Computed values

Q: What does scalar-relativistic r2SCAN give for an isolated pair of neutral P and Re atoms (lowest electronic state found, the interaction energy over the bare nuclei's repulsion) (remark: not checked against measurements; lacks spin-orbit coupling, which matters here)?
A: The Coulomb screening function at an internuclear distance of 0.9 Å is 0.0108, the Coulomb screening function at an internuclear distance of 1 Å is 0.00743, the Coulomb screening function at an internuclear distance of 1.1 Å is 0.00513, the Coulomb screening function at an internuclear distance of 1.2 Å is 0.00354, the Coulomb screening function at an internuclear distance of 1.3 Å is 0.00237 and the Coulomb screening function at an internuclear distance of 1.4 Å is 0.00147.

Task: estimate the scalar-relativistic r2SCAN result for a free pair of neutral cesium and lanthanum atoms (lowest-energy electronic solution found, interaction potential in units of the bare nucleus–nucleus Coulomb energy) (remark: not checked against measurements; r2SCAN's free La atom has a configuration that isn't the lowest in CCSD(T)).
Answer: Coulomb screening function at an internuclear distance of 1.2 Å 0.00455, Coulomb screening function at an internuclear distance of 1.3 Å 0.00356, Coulomb screening function at an internuclear distance of 1.4 Å 0.00278, Coulomb screening function at an internuclear distance of 1.5 Å 0.00215, Coulomb screening function at an internuclear distance of 1.6 Å 0.00164 and Coulomb screening function at an internuclear distance of 1.8 Å 0.000941

Task: estimate the scalar-relativistic r2SCAN result for a free pair of neutral hydrogen and iridium atoms (lowest-energy electronic solution found, interaction potential in units of the bare nucleus–nucleus Coulomb energy) (remark: not checked against measurements; lacks spin-orbit coupling, which matters here).
Answer: Coulomb screening function at an internuclear distance of 1 Å 0.00438, Coulomb screening function at an internuclear distance of 1.1 Å 0.00103, Coulomb screening function at an internuclear distance of 1.2 Å -0.00134 and Coulomb screening function at an internuclear distance of 1.3 Å -0.00296

Q: What does scalar-relativistic r2SCAN give for a free pair of neutral carbon and zinc atoms (lowest-energy electronic solution found, interaction potential in units of the bare nucleus–nucleus Coulomb energy) (remark: not checked against measurements)?
A: The Coulomb screening function at an internuclear distance of 0.9 Å is 0.0148, the Coulomb screening function at an internuclear distance of 1 Å is 0.0103, the Coulomb screening function at an internuclear distance of 1.1 Å is 0.00699, the Coulomb screening function at an internuclear distance of 1.2 Å is 0.00448, the Coulomb screening function at an internuclear distance of 1.3 Å is 0.00263 and the Coulomb screening function at an internuclear distance of 1.4 Å is 0.00129.

Task: estimate the scalar-relativistic r2SCAN result for a free pair of neutral cobalt and gold atoms (lowest-energy electronic solution found, interaction potential in units of the bare nucleus–nucleus Coulomb energy) (remark: not checked against measurements; r2SCAN's free Co atom has a configuration that isn't the lowest in CCSD(T)).
Answer: Coulomb screening function at an internuclear distance of 1 Å 0.00522, Coulomb screening function at an internuclear distance of 1.1 Å 0.00361, Coulomb screening function at an internuclear distance of 1.2 Å 0.00249, Coulomb screening function at an internuclear distance of 1.3 Å 0.00170, Coulomb screening function at an internuclear distance of 1.4 Å 0.00113 and Coulomb screening function at an internuclear distance of 1.5 Å 0.000734

Task: estimate the scalar-relativistic r2SCAN result for an isolated pair of neutral Co and Rb atoms (lowest electronic state found, the interaction energy over the bare nuclei's repulsion) (remark: not checked against measurements).
Answer: Coulomb screening function at an internuclear distance of 0.6 Å 0.0378, Coulomb screening function at an internuclear distance of 0.7 Å 0.0257 and Coulomb screening function at an internuclear distance of 0.8 Å 0.0167

Task: estimate the scalar-relativistic r2SCAN result for a free pair of neutral manganese and lanthanum atoms (lowest-energy electronic solution found, interaction potential in units of the bare nucleus–nucleus Coulomb energy) (remark: not checked against measurements; r2SCAN's free La atom has a configuration that isn't the lowest in CCSD(T)).
Answer: Coulomb screening function at an internuclear distance of 1 Å 0.00664, Coulomb screening function at an internuclear distance of 1.1 Å 0.00438, Coulomb screening function at an internuclear distance of 1.2 Å 0.00287, Coulomb screening function at an internuclear distance of 1.3 Å 0.00185, Coulomb screening function at an internuclear distance of 1.4 Å 0.00114 and Coulomb screening function at an internuclear distance of 1.5 Å 0.000665

Task: estimate the scalar-relativistic r2SCAN result for a free pair of neutral rubidium and barium atoms (lowest-energy electronic solution found, interaction potential in units of the bare nucleus–nucleus Coulomb energy) (remark: not checked against measurements).
Answer: Coulomb screening function at an internuclear distance of 3.75 Å -2.97e-06 and Coulomb screening function at an internuclear distance of 4 Å -1.64e-05

Task: estimate the scalar-relativistic r2SCAN result for an isolated pair of neutral P and Mo atoms (lowest electronic state found, the interaction energy over the bare nuclei's repulsion) (remark: not checked against measurements).
Answer: Coulomb screening function at an internuclear distance of 0.2 Å 0.251, Coulomb screening function at an internuclear distance of 0.25 Å 0.192, Coulomb screening function at an internuclear distance of 0.3 Å 0.151, Coulomb screening function at an internuclear distance of 0.35 Å 0.122, Coulomb screening function at an internuclear distance of 0.4 Å 0.100 and Coulomb screening function at an internuclear distance of 0.45 Å 0.0810

Q: What does scalar-relativistic r2SCAN give for a free pair of neutral cobalt and germanium atoms (lowest-energy electronic solution found, interaction potential in units of the bare nucleus–nucleus Coulomb energy) (remark: not checked against measurements)?
A: The Coulomb screening function at an internuclear distance of 0.6 Å is 0.0357, the Coulomb screening function at an internuclear distance of 0.7 Å is 0.0246 and the Coulomb screening function at an internuclear distance of 0.8 Å is 0.0169.

Task: estimate the scalar-relativistic r2SCAN result for a free pair of neutral lithium and gold atoms (lowest-energy electronic solution found, interaction potential in units of the bare nucleus–nucleus Coulomb energy) (remark: not checked against measurements).
Answer: Coulomb screening function at an internuclear distance of 0.125 Å 0.358, Coulomb screening function at an internuclear distance of 0.15 Å 0.305, Coulomb screening function at an internuclear distance of 0.2 Å 0.225, Coulomb screening function at an internuclear distance of 0.25 Å 0.172, Coulomb screening function at an internuclear distance of 0.3 Å 0.136 and Coulomb screening function at an internuclear distance of 0.35 Å 0.109

Task: estimate the scalar-relativistic r2SCAN result for a free pair of neutral silver and tungsten atoms (lowest-energy electronic solution found, interaction potential in units of the bare nucleus–nucleus Coulomb energy) (remark: not checked against measurements).
Answer: Coulomb screening function at an internuclear distance of 0.4 Å 0.0623, Coulomb screening function at an internuclear distance of 0.45 Å 0.0484, Coulomb screening function at an internuclear distance of 0.5 Å 0.0380, Coulomb screening function at an internuclear distance of 0.6 Å 0.0246, Coulomb screening function at an internuclear distance of 0.7 Å 0.0164 and Coulomb screening function at an internuclear distance of 0.8 Å 0.0109

Q: What does scalar-relativistic r2SCAN give for a free pair of neutral helium and cadmium atoms (lowest-energy electronic solution found, interaction potential in units of the bare nucleus–nucleus Coulomb energy) (remark: not checked against measurements)?
A: The Coulomb screening function at an internuclear distance of 1.3 Å is 0.00646, the Coulomb screening function at an internuclear distance of 1.4 Å is 0.00491, the Coulomb screening function at an internuclear distance of 1.5 Å is 0.00379, the Coulomb screening function at an internuclear distance of 1.6 Å is 0.00296, the Coulomb screening function at an internuclear distance of 1.8 Å is 0.00187 and the Coulomb screening function at an internuclear distance of 2 Å is 0.00120.

Q: What does scalar-relativistic r2SCAN give for a free pair of neutral calcium and osmium atoms (lowest-energy electronic solution found, interaction potential in units of the bare nucleus–nucleus Coulomb energy) (remark: not checked against measurements)?
A: The Coulomb screening function at an internuclear distance of 0.3 Å is 0.119, the Coulomb screening function at an internuclear distance of 0.35 Å is 0.0926, the Coulomb screening function at an internuclear distance of 0.4 Å is 0.0727, the Coulomb screening function at an internuclear distance of 0.45 Å is 0.0574, the Coulomb screening function at an internuclear distance of 0.5 Å is 0.0459 and the Coulomb screening function at an internuclear distance of 0.6 Å is 0.0304.

Task: estimate the scalar-relativistic r2SCAN result for an isolated pair of neutral Ru and Ba atoms (lowest electronic state found, the interaction energy over the bare nuclei's repulsion) (remark: not checked against measurements).
Answer: Coulomb screening function at an internuclear distance of 0.35 Å 0.0893, Coulomb screening function at an internuclear distance of 0.4 Å 0.0706, Coulomb screening function at an internuclear distance of 0.45 Å 0.0573, Coulomb screening function at an internuclear distance of 0.5 Å 0.0472, Coulomb screening function at an internuclear distance of 0.6 Å 0.0320 and Coulomb screening function at an internuclear distance of 0.7 Å 0.0216

Task: estimate the scalar-relativistic r2SCAN result for an isolated pair of neutral Sn and Pb atoms (lowest electronic state found, the interaction energy over the bare nuclei's repulsion) (remark: not checked against measurements; lacks spin-orbit coupling, which matters here).
Answer: Coulomb screening function at an internuclear distance of 1.2 Å 0.00296, Coulomb screening function at an internuclear distance of 1.3 Å 0.00206, Coulomb screening function at an internuclear distance of 1.4 Å 0.00144, Coulomb screening function at an internuclear distance of 1.5 Å 0.000995, Coulomb screening function at an internuclear distance of 1.6 Å 0.000683 and Coulomb screening function at an internuclear distance of 1.8 Å 0.000301